{"formula": "Ca2In8Ga", "sg": "P4/mmm", "xc": "r2SCAN", "lattice parameter a [angstrom]": 4.806, "unit-cell parameter c [angstrom]": 12.30}
{"formula": "CsCdCl2Br", "sg": "P4/mmm", "case": "I substituting for Cl, 1 in 12", "xc": "PBEsol", "calculated largest eigenvalue gap in the neighborhood of the Fermi level [eV]": 1.000, "calculated electronic gap between occupied and empty levels [eV]": 1.000}
{"formula": "beta-molybdenum diboride", "case": "Ru_Mo, 1-in-8 replacement", "xc": "LDA", "remark": "doubtful: it includes the strain energy of another functional's geometry", "energy of substitution [eV]": 1.22}
{"formula": "CaMg3", "sg": "P63/mmc", "case": "Sr_Ca, 1-in-12 replacement", "xc": "r2SCAN", "energy of substitution [eV]": 0.22}
{"formula": "W4Mo3 (110)", "sg": "C2/m", "case": "film thickness 4.3 Å", "xc": "r2SCAN", "nearest-neighbor distance averaged over all atoms [angstrom]": 2.488, "film thickness t from the outermost nuclear positions [angstrom]": 3.070, "smallest interatomic separation [angstrom]": 2.449}
{"formula": "BaSrAu4 (11-20)", "sg": "P6/mmm", "case": "film thickness 9.5 Å", "xc": "TASK", "vacuum work function [eV]": 2.54}
{"formula": "Zr5TiN6", "sg": "C2/m", "case": "V_Zr[0] (site 3 of 3), 36-atom simulation cell", "xc": "HSE06", "D(E) averaged from about 0.4 eV below to about 0.4 eV above EF [states/eV per atom]": 0.256}
{"formula": "AgCu2Al (100)", "sg": "Pmmn", "case": "film thickness 4.3 Å", "xc": "HSE06", "D(E) averaged from about 0.2 eV below to about 0.2 eV above EF [states/eV per atom]": 0.414}
{"formula": "reidite (zirconium silicate)", "case": "Pd_Zr, 1-in-4 replacement", "measured": "undoped ZrSiO4 (phase not stated): band gap = 6.5 eV (approximate)", "xc": "mBJ", "calculated largest eigenvalue gap in the neighborhood of the Fermi level [eV]": 2.726, "calculated electronic gap between occupied and empty levels [eV]": 1.981}
{"formula": "Al2B2N3As (010)", "sg": "Cm", "case": "film thickness 4.0 Å", "xc": "optB88-vdW", "remark": "doubtful: a label or description may not fit the structure that was computed", "calculated energy band gap [eV]": 0.80}
{"formula": "Ti10Ge3Si3", "sg": "P-62m", "case": "Al_Si, 1-in-6 replacement", "xc": "HISS", "D(E) averaged from about 0.4 eV below to about 0.4 eV above EF [states/eV per atom]": 0.388}
{"formula": "Hf2MnRh (110)", "sg": "P4/mmm", "case": "film thickness 8.9 Å", "xc": "PBEsol", "surface energy [J/m^2]": 2.37}